{"compound": "TiNiPtGa", "space_group": "I-4m2", "method": "r2SCAN + spin-orbit coupling", "local orbital moment on Ti for spin quantisation along the c axis [μ_B]": 0.017, "local orbital moment on Ni for spin quantisation along the c axis [μ_B]": 0.034, "local orbital moment on Pt for spin quantisation along the c axis [μ_B]": 0.028, "m_orb(Ti) for M ∥ a [μ_B]": 0.006, "m_orb(Pt) for M ∥ a [μ_B]": 0.009}